Computed values

Crystal & Space group & Functional & Total magnetic moment per atom [Bohr magnetons per atom] \\
\hline
BaB2O4 & No. 60 & r²SCAN+rVV10 & 0.00 \\